Pb2TeS in P4/mmm, (110) surface, 9.4 Å film by rev-vdW-DF2 => ionization potential 4.42 eV
wurtzite ZnSe, (10-10)-oriented surface, film thickness 3.4 Å by HSE06@PBE => calculated band gap 3.33 eV [observed: bulk ZnSe (wurtzite, P63mc): band gap 2.8 eV]
Ta4N4SeS3 in No. 107 by PET-OMat-S (machine-learned potential) => shear modulus (Hill average) 82.46 GPa, Young's modulus (Hill average) 216.6 GPa, highest zone-centre vibration of the computed cell 737.6 cm⁻¹, energy of mixing from TaNS and TaNSe in the P4/nmm structure 8.369 meV/atom, Poisson's ratio (Hill average) 0.313, longitudinal speed of sound in a polycrystal 5.512 km/s
copper selenide CuSe2 in No. 58, (100)-oriented surface, film thickness 12.5 Å by GGA-PBEsol => density of states within about 0.2 eV of the Fermi level 0.464 states/eV per atom
Zn2SeTe in No. 156 by GGA-PBEsol => lattice constant a 4.135 Å, lattice constant c 6.791 Å
intermetallic PtGa2 in No. 139, Zn_Ga center, biaxial ε_∥ = -0.8% on (001), 12.5% Zn by GGA-PBE => lattice constant a 4.215 Å, lattice constant c 6.048 Å, mean distance from the doped site to its 4 nearest neighbours 2.627 Å, change in volume per atom -0.611 %
C49 HfSi2 in Cmcm, (110) surface, 7.1 Å film by PW91 (remark: doubtful: it includes the strain energy of another functional's geometry) => surface energy 1.91 J/m2
intermetallic MnFe2Pt4Ni5 in No. 99, Au_Ni center (next to 4 Fe, 4 Ni and 4 Pt), doped with 20% gold by r2SCAN+rVV10 => density of states within about 0.4 eV of the Fermi level 0.615 states/eV per atom, spin polarisation near the Fermi level -46.46 %, net spin moment of the cell 15.16 μB, largest spin moment on one atom 3.830 μB